| Crystal | Case | Functional | Remark | Result |
|---|---|---|---|---|
| amorphous Ga-Zn oxide (Ga:Zn = 1:5) | Zn atom (bonded to 4 O; 3.64 Å from the defect) at interstitial H (charge -1; as H on metal; nearest metals Zn at 1.6 Å, Zn at 1.7 Å, Zn at 3.1 Å, Zn at 3.5 Å and Ga at 3.5 Å) | HSE06 on r²SCAN geometries | such values missed their lab check; a learned potential made the glass; usually not the lowest form at this charge; includes a lasting rearrangement of the glass | quadrupole coupling C_Q of ⁶⁷Zn -15.9 MHz |
| amorphous oxide of In and Zn in the atomic ratio 1:3 | Zn atom (neighbours O at 1.95, 1.99, 2.03 and 2.05 Å; nearest metal Zn at 2.94 Å; 2.12 Å from the defect) at an O vacancy (charge +2; the missing O was bonded to 1 In and 4 Zn; nearest metals Zn at 2.0 Å, Zn at 2.1 Å, Zn at 2.3 Å, In at 2.4 Å and Zn at 3.0 Å) | HSE06 on r²SCAN geometries | such values missed their lab check; a learned potential made the glass; includes a lasting rearrangement of the glass | quadrupole coupling C_Q of ⁶⁷Zn 23.4 MHz; field-gradient asymmetry η 0.53 |
| amorphous In-Ga-Zn oxide (In:Ga:Zn = 1:3:6) | Zn atom (bonded to 4 O at 1.95 to 2.01 Å), defect-free, quenched sample 6 | r2SCAN meta-GGA | such values missed their lab check; a learned potential made the glass | quadrupole coupling C_Q of ⁶⁷Zn -10.0 MHz; field-gradient asymmetry η 0.62 |
| amorphous oxide of In and Zn in the atomic ratio 1:2 | Zn atom (bonded to 4 O; 3.90 Å from the defect) at an O vacancy with two H 4.3 Å away (charge 0; as two H on metals; the missing O was bonded to 4 In; the metals nearest to the vacant site are In at 2.2 Å, In at 2.7 Å, In at 2.7 Å, In at 2.9 Å and Zn at 3.0 Å) | r2SCAN meta-GGA | such values missed their lab check; a learned potential made the glass; includes a lasting rearrangement of the glass | quadrupole coupling C_Q of ⁶⁷Zn 12.0 MHz; field-gradient asymmetry η 0.61 |
| amorphous InGaZnO_x (In/Ga/Zn molar ratio 2/1/2) | Zn atom (bonded to 4 O; 2.80 Å from the defect) at an O vacancy holding one H (charge -1; as H on metal; the missing O was bonded to 1 Ga and 3 Zn; nearest metals Zn at 1.7 Å, Ga at 2.1 Å, Zn at 2.5 Å, Zn at 2.8 Å and In at 2.8 Å) | HSE06 on r²SCAN geometries | such values missed their lab check; a learned potential made the glass; it may ionize in a larger cell; metals trap two of the electrons, and in HSE06 such forms are almost never as stable as charge +1 | quadrupole coupling C_Q of ⁶⁷Zn -23.9 MHz |
| amorphous InGaZnO_x (In/Ga/Zn molar ratio 5/1/6) | Zn atom (neighbours O at 1.92, 2.02 and 2.04 Å; H at 1.63 Å; nearest metal Zn at 2.91 Å; 1.63 Å from the defect) at interstitial H (charge -1; as H on metal; nearest metals Zn at 1.6 Å, Zn at 1.9 Å, In at 2.0 Å, Zn at 2.2 Å and In at 3.4 Å) | HSE06 on r²SCAN geometries | such values missed their lab check; a learned potential made the glass; usually not the lowest form at this charge; the sign means little, as η is near 1 | quadrupole coupling C_Q of ⁶⁷Zn 26.2 MHz; field-gradient asymmetry η 0.99 |
| amorphous oxide of In and Zn in the atomic ratio 1:5 | Zn atom (neighbours O at 1.97, 1.98 and 1.99 Å; H at 1.66 Å; nearest metal Zn at 2.80 Å; 1.66 Å from the defect) at interstitial H (charge -1; as H on metal; nearest metals Zn at 1.7 Å, Zn at 1.7 Å, Zn at 2.9 Å, Zn at 3.1 Å and Zn at 3.2 Å) | LAK on r²SCAN geometries | such values missed their lab check; a learned potential made the glass; usually not the lowest form at this charge | quadrupole coupling C_Q of ⁶⁷Zn 12.5 MHz; field-gradient asymmetry η 0.44 |
| amorphous oxide of Ga and Zn in the atomic ratio 2:1 | Zn atom (bonded to 3 O at 1.83 to 1.90 Å), pristine, quenched model 6 | r2SCAN meta-GGA | such values missed their lab check; a learned potential made the glass | quadrupole coupling C_Q of ⁶⁷Zn 60.2 MHz; field-gradient asymmetry η 0.34 |